Calculations on Al6Re in Cmcm (0.2 at.% excess Al) with RPBE + dilute-defect thermodynamics (remark: the same calculation in r2SCAN missed its lab check on diffusion in compounds; a lower path may exist; may depend on the cell's size) yield an effective activation energy for divacancy-mediated diffusion along the b axis at 300 °C (formation + migration) of 4.30 eV.